HgIn₂SnP₄ (space group I4̄, no. 82) by HSE06 => volume 25.5 Å³/atom